diamond cubic Si, defect pair of substitutional antimony and substitutional nitrogen, charge 0, atom: N with 3 Si at 1.83 to 1.84 Å, part of the defect by r2SCAN ΔSCF (remark: such values missed their lab check; one k-point can split like atoms by about 0.3 eV) => N 1s core-level shift with respect to N_Si in the -1 charge state 0.36 eV, initial-state component of the N 1s XPS chemical shift, referenced to nitrogen substituting for silicon in the -1 charge state 0.33 eV, final-state relaxation contribution to the N 1s BE shift (reference: N on the Si sublattice at charge -1) 0.03 eV
α-cristobalite SiO<sub>2</sub>(101) slab with single (Q3) silanols at a coverage of 4.9 nm⁻², N atom (in BClH2N; bonded to 2 H and B; accepting an H bond from O, donating an H bond to O) of the adsorbed product of the step O-BCl2* + NH3 → O-BCl(NH2)* + HCl (earlier: BCl3 binds at O-H and loses Cl as HCl), surface concentration Γ = 0.61 nm⁻² by PBEsol ΔSCF on r2SCAN+rVV10 geometries (remark: not checked against measurements; the product may have lower forms) => N 1s core-level shift with respect to N bound to 3 H atoms in gaseous NH<sub>3</sub> -0.42 eV